Computed values

* Sr2NBr (R-3m, No. 166), C_N, site fraction 1/7: r²SCAN substitution energy 3.63 eV
* InGa3Al2N6 (P3m1), C substituting for N (site 5 of 6), 1 in 18: MACE-MPA-0 (machine-learned potential) substitution energy 2.33 eV